Simulation summary

The initial uptake of bis(ethylcyclopentadienyl)ruthenium with no inhibitor on bare Ru(0001) versus amorphous Si3N4 with 4.3 F and 4.3 NH per nm² (precursor at 10 Pa) was studied in transition-state theory on optB88-vdW//r²SCAN+rVV10 (no better than guessing on published processes) (remark: r2SCAN+rVV10 missed its lab check on sticking probabilities; first steps on ideal surfaces, not a film's selectivity; one patch of a glass that a learned potential made; the limits are for a further step that takes 1 s or no time; the slab has a lower form; this approach missed its lab check on selectivity; uptake on Ru(0001) may be too high), where its lower bound on log10[r(Ru(0001))/r(fluorinated Si3N4)] at 150 °C equals 20.5 and its log10 uptake-rate ratio Ru(0001) / fluorinated Si3N4, upper limit, at 150 °C equals 23.3.